Computed values

HfWRuC [P-6m2], neutral Ru vacancy (next to 6 Hf and 6 Ru), 32-atom cell
functional: vdW-DF-C09
near-Fermi-level density of states (DOS, window half-width ≈ 0.4 eV): 0.572 states/eV per atom

IrRuTaSc [No. 216], neutral Ta monovacancy (V(Ta)), periodic cell with 32 atoms
functional: PBEsol
near-Fermi-level density of states (DOS, window half-width ≈ 0.4 eV): 0.636 states/eV per atom

Cu5Ni2Co3 [No. 156]
functional: LDA
near-Fermi-level density of states (DOS, window half-width ≈ 0.4 eV): 0.762 states/eV per atom
spin polarisation in the vicinity of the Fermi level: -51.77 %
maximum site-projected spin moment: 1.737 Bohr magnetons

Mo3HfSe2Te6 [No. 156]
functional: OFR2
near-Fermi-level density of states (DOS, window half-width ≈ 0.4 eV): 0.250 states/eV per atom

Al3CuNiPt3 [No. 146], neutral antisite Pt on the Al sublattice (Pt(Al)), periodic cell with 32 atoms
functional: SG4
near-Fermi-level density of states (DOS, window half-width ≈ 0.4 eV): 0.417 states/eV per atom

Pt3NbCa2Ge4 [No. 21], Ge-site Si (Si(Ge)) (site 3 of 3), site fraction 1/12
functional: PBEsol
near-Fermi-level density of states (DOS, window half-width ≈ 0.4 eV): 0.458 states/eV per atom

Al2Ti3 [No. 166], neutral Ti monovacancy (V(Ti)) (next to 6 Al and 8 Ti), periodic cell with 35 atoms
functional: r²SCAN
near-Fermi-level density of states (DOS, window half-width ≈ 0.4 eV): 0.653 states/eV per atom
spin polarisation in the vicinity of the Fermi level: -3.27 %
net spin magnetic moment per cell: 12.9 Bohr magnetons
maximum site-projected spin moment: 1.018 Bohr magnetons

Pd6Ba2SiP [No. 166], neutral C interstitial (C(i)), periodic cell with 30 atoms
functional: HSEsol
near-Fermi-level density of states (DOS, window half-width ≈ 0.4 eV): 0.253 states/eV per atom

GaInPd2 [No. 123]
functional: v2-sregTM
near-Fermi-level density of states (DOS, window half-width ≈ 0.4 eV): 0.340 states/eV per atom

CoPtGe2 [P21/m]
functional: HISS
near-Fermi-level density of states (DOS, window half-width ≈ 0.4 eV): 0.122 states/eV per atom

Mg5Rh6Sn [Cmmm]
functional: r²SCAN
near-Fermi-level density of states (DOS, window half-width ≈ 0.4 eV): 0.433 states/eV per atom

CuNiAl4Ru4 [P4/m]
functional: r²SCAN
near-Fermi-level density of states (DOS, window half-width ≈ 0.4 eV): 0.682 states/eV per atom
CuAl2Ru2–NiAl2Ru2 mixing energy (P4/m endmembers as reference): 1.921 meV/atom

rocksalt zirconium carbide, C-site Br (Br(C)), site fraction 1/16
functional: HSE06
near-Fermi-level density of states (DOS, window half-width ≈ 0.4 eV): 0.177 states/eV per atom

CsCl-type ruthenium monosilicide, Ru-site Pb (Pb(Ru)), 12.5% Pb doping
functional: SCAN+rVV10
near-Fermi-level density of states (DOS, window half-width ≈ 0.4 eV): 0.553 states/eV per atom

Y2RuNiGa4 [Amm2]
functional: r²SCAN
near-Fermi-level density of states (DOS, window half-width ≈ 0.4 eV): 0.567 states/eV per atom

rock-salt YSe [Fm-3m], neutral Y interstitial, 32-atom cell
functional: PBEsol
near-Fermi-level density of states (DOS, window half-width ≈ 0.4 eV): 0.501 states/eV per atom

GaZn2Sc3 [No. 164], neutral antisite Zn on the Ga sublattice (Zn(Ga)), periodic cell with 36 atoms
functional: PBEsol
near-Fermi-level density of states (DOS, window half-width ≈ 0.4 eV): 0.748 states/eV per atom

Zn2TiHf [No. 225], Zn-site In (In(Zn)), site fraction 1/16
functional: HSEsol
near-Fermi-level density of states (DOS, window half-width ≈ 0.4 eV): 0.378 states/eV per atom

Cu4CsSe3 [No. 123]
functional: LDA
near-Fermi-level density of states (DOS, window half-width ≈ 0.4 eV): 0.489 states/eV per atom

GaZnAu2Sr [No. 119], Ga-site In (In(Ga)), site fraction 1/5
functional: OFR2
near-Fermi-level density of states (DOS, window half-width ≈ 0.4 eV): 0.459 states/eV per atom

La2PTe [No. 166], neutral H interstitial (H(i)), periodic cell with 28 atoms
functional: HSE06
near-Fermi-level density of states (DOS, window half-width ≈ 0.4 eV): 0.307 states/eV per atom

Mo5Nb2Ti [No. 139], Mo-site Cr (Cr(Mo)) (next to 2 Mo, 4 Nb and 2 Ti), 10% Cr doping
functional: vdW-DF3-opt1
remark: doubtful: the k-mesh, or the interpolation on it, may be too coarse
near-Fermi-level density of states (DOS, window half-width ≈ 0.4 eV): 0.834 states/eV per atom

NbCoTe2 [Cmce]
functional: r²SCAN
near-Fermi-level density of states (DOS, window half-width ≈ 0.4 eV): 0.814 states/eV per atom

SnGe2 [No. 25], neutral F interstitial (F(i)), periodic cell with 24 atoms
functional: r²SCAN
near-Fermi-level density of states (DOS, window half-width ≈ 0.4 eV): 0.119 states/eV per atom

AlGaYLa [No. 216], neutral Al monovacancy (V(Al)), periodic cell with 32 atoms
functional: HSE06
near-Fermi-level density of states (DOS, window half-width ≈ 0.4 eV): 0.406 states/eV per atom

SnGe [No. 8]
functional: LDA
near-Fermi-level density of states (DOS, window half-width ≈ 0.4 eV): 0.112 states/eV per atom

Zn3CuAgLa [No. 187], neutral He interstitial (He(i)), periodic cell with 36 atoms
functional: PBEsol
near-Fermi-level density of states (DOS, window half-width ≈ 0.4 eV): 0.448 states/eV per atom

Hf4PtPd [P4/mmm], Ti substituting for Hf (next to 9 Hf, 1 Pd and 4 Pt), 12.5% Ti
functional: PBEsol
near-Fermi-level density of states (DOS, window half-width ≈ 0.4 eV): 0.620 states/eV per atom

Fe3MnHf4 [No. 123], neutral Hf monovacancy (V(Hf)) (next to 4 Fe and 4 Mn), periodic cell with 32 atoms
functional: r²SCAN
remark: doubtful
near-Fermi-level density of states (DOS, window half-width ≈ 0.4 eV): 0.497 states/eV per atom
spin polarisation in the vicinity of the Fermi level: -40.83 %
net spin magnetic moment per cell: 7.461 Bohr magnetons
maximum site-projected spin moment: 2.811 Bohr magnetons

Mo3NbS4Se4 [No. 25], neutral antisite Se on the Mo sublattice (Se(Mo)) (site 1 of 3), periodic cell with 24 atoms
functional: r2SCAN+D3(BJ)
near-Fermi-level density of states (DOS, window half-width ≈ 0.4 eV): 0.442 states/eV per atom

GaNbMg14 [No. 187], neutral Mg monovacancy (V(Mg)) (next to 12 Mg), periodic cell with 32 atoms
functional: AM05
remark: doubtful: the average over energy may be far from the value at the Fermi level itself, and can even change the other way
near-Fermi-level density of states (DOS, window half-width ≈ 0.4 eV): 0.471 states/eV per atom

B1 titanium carbide
functional: PBEsol
near-Fermi-level density of states (DOS, window half-width ≈ 0.4 eV): 0.149 states/eV per atom